Cu2Pb3Se2Te3 (No. 160) | DFT-LDA | density of states within about 0.2 eV of the Fermi energy 0.515 states/eV per atom
NbWSSe3 (P3m1), -1.6% biaxial strain in the (0001) plane | HSE06+D3(BJ) | density of states within about 0.2 eV of the Fermi energy 0.365 states/eV per atom | strain energy Es 7.981 meV/atom | mean in-plane stress σ∥ (positive = tensile) -4.311 GPa
Heusler HfPd2Sn (Fm-3m), +0.8% biaxial strain in the (001) plane | DFT-LDA | density of states within about 0.2 eV of the Fermi energy 0.396 states/eV per atom | Fermi velocity averaged over the Fermi surface 5.234 10⁵ m/s | strain energy Es -0.275 meV/atom | mean in-plane stress σ∥ (positive = tensile) -0.326 GPa
strontium ruthenium phosphide (SrRuP) (No. 129), biaxial ε∥ = -2.4%, (001) plane | AM05 | density of states within about 0.2 eV of the Fermi energy 0.529 states/eV per atom